First-principles data

Formula  Case  Method  Mean distance from H to 2 Cd neighbours (for the defect's H, 64-site cell, one k-point) [Å]
CdTe  H in an interstitial position complexed with a Te vacancy, defect charge +1, point group C2v  RPBE at r2SCAN's lattice  1.945